Calculated properties

a Si dangling bond (backed by two N and one O) with added S near the interface of SiO2 on Si3N4 (0.7 Å into the amorphous Si3N4 from interface 2) was studied in r²SCAN (remark: one site in one model; its depth differs with its charge; the site was built around H, so may be tight; a lower structure may be missing; the passivant also bonds to other atoms; a nearby site is lower; a lower state of another sort isn't counted; not checked against measurements), where its binding energy with respect to atomic S (positive = exothermic binding), q = +1 → +1 equals 1.37 eV. Within r²SCAN, an added S atom at a regular Si-Si bond near the Si4O5N2/Si(001) interface (1.0 Å into the Si from interface 1) (remark: one site in one model; not checked against measurements) is found to have a binding energy with respect to atomic S (positive = exothermic binding), q = 0 → 0 of 3.74 eV, an energy required to remove S as a free atom with EF at the top of the Si valence band of 3.74 eV, a binding energy Eb with respect to a free S atom (EF at Si mid-gap, Eb > 0 if bound) of 3.74 eV and a binding energy relative to an isolated S atom with the Fermi level at the Si conduction band minimum (positive = bound) of 3.74 eV.